{"formula": "triclinic Ga2MgS2Se2", "sg": "P1, #1", "xc": "GGA-PBEsol", "bulk modulus [GPa]": 38}
{"formula": "TiCu2Ga", "sg": "Fm-3m", "xc": "PET-OMat-S (machine-learned potential)", "bulk modulus [GPa]": 131}
{"formula": "tetragonal Hg2PbSeTe2", "sg": "I4/mmm, #139", "xc": "GGA-PBEsol", "bulk modulus [GPa]": 54}
{"formula": "monoclinic I2OS", "sg": "P21/m, #11", "xc": "DFT-LDA", "remark": "doubtful", "bulk modulus [GPa]": 26}
{"formula": "orthorhombic NO2ScZr", "sg": "Imma, #74", "xc": "MACE-MPA-0 (machine-learned potential)", "bulk modulus [GPa]": 185}
{"formula": "rhombohedral Cl2Sr2Te", "sg": "R-3m, #166", "case": "on the lattice of Sr2TeBr2", "xc": "r2SCAN+D3(BJ)", "bulk modulus [GPa]": 6}
{"formula": "tetragonal MnPd9V2", "sg": "P4/mmm, #123", "case": "on the lattice of Nb2MnPd9", "xc": "PET-OMat-S (machine-learned potential)", "bulk modulus [GPa]": 128}
{"formula": "Zr2VCo2Cu", "sg": "P21/m", "xc": "PET-OMat-S (machine-learned potential)", "bulk modulus [GPa]": 145}
{"formula": "AlOBr", "sg": "Pmmn", "xc": "r2SCAN+D3(BJ)", "bulk modulus [GPa]": 53}
{"formula": "monoclinic AlInS2", "sg": "Cm, #8", "xc": "MACE-MPA-0 (machine-learned potential)", "bulk modulus [GPa]": 14}
{"formula": "monoclinic PbSi2SnTi4", "sg": "P2/m, #10", "xc": "MACE-MPA-0 (machine-learned potential)", "bulk modulus [GPa]": 75}
{"formula": "orthorhombic CoCuS4Sn", "sg": "Imma, #74", "xc": "r2SCAN meta-GGA", "bulk modulus [GPa]": 96}
{"formula": "cubic AgAlCuMn", "sg": "F-43m, #216", "xc": "MACE-MPA-0 (machine-learned potential)", "bulk modulus [GPa]": 110}
{"formula": "orthorhombic Ca2Rh2Zn", "sg": "Immm, #71", "xc": "GGA-PBEsol", "bulk modulus [GPa]": 83}
{"formula": "cubic Ni3Sb", "sg": "Pm-3m, #221", "xc": "vdW-DF-cx", "bulk modulus [GPa]": 193}
{"formula": "orthorhombic AsNb6P3Sc2", "sg": "Amm2, #38", "xc": "PET-OMAD-S (machine-learned potential)", "bulk modulus [GPa]": 160}
{"formula": "Hg8SeTe7", "sg": "Fmm2", "xc": "MACE-MPA-0 (machine-learned potential)", "bulk modulus [GPa]": 37}
{"formula": "trigonal NiS2", "sg": "P-3m1, #164", "xc": "rev-vdW-DF2", "bulk modulus [GPa]": 69, "experimental value": "NiS2 (vaesite, Pa-3): bulk modulus 109 GPa (linear P-V fit to 4 GPa, static compression)"}
{"formula": "tetragonal CuFeTi2", "sg": "P4/mmm, #123", "xc": "r2SCAN meta-GGA", "bulk modulus [GPa]": 171}
{"formula": "orthorhombic Ir5Nb2Ta2", "sg": "Immm, #71", "xc": "GGA-PBEsol", "bulk modulus [GPa]": 291}
{"formula": "rhombohedral Ni2Si3Ti", "sg": "R3m, #160", "xc": "PET-OMat-S (machine-learned potential)", "bulk modulus [GPa]": 148}
{"formula": "TiV4Cr", "sg": "F-43m", "xc": "PET-OMat-S (machine-learned potential)", "bulk modulus [GPa]": 159}
{"formula": "hexagonal Cl2ILi", "sg": "P63/mmc, #194", "xc": "MACE-MPA-0 (machine-learned potential)", "bulk modulus [GPa]": 25}
{"formula": "trigonal BrCsO6Pd", "sg": "P312, #149", "xc": "SevenNet-l3i5 (machine-learned potential)", "bulk modulus [GPa]": 45}